Computed values

[HSE06 on r²SCAN geometries] amorphous InGaZnO4 of low density (5.53 g/cm³), O atom (neighbours Ga at 1.80 Å (which has 3 O), Zn at 1.98 Å (4 O), In at 2.20 Å (4 O); 2.89 Å from the defect) at an O vacancy holding one H (charge 0; as H on metal; the missing O was bonded to 1 In, 2 Ga and 1 Zn; nearest metals Ga at 1.8 Å, In at 2.5 Å, Ga at 2.6 Å, Zn at 2.6 Å and Zn at 3.3 Å) (remark: not checked against measurements; a learned potential made the glass; it may ionize in a larger cell; this form is never the stable one in HSE06): A_iso(¹⁷O) = -46.0 MHz, ¹⁷O hyperfine principal value (smallest in magnitude) = -35.3 MHz, intermediate-magnitude principal value of the ¹⁷O hyperfine tensor = -35.4 MHz, ¹⁷O hyperfine principal value (largest in magnitude) = -67.2 MHz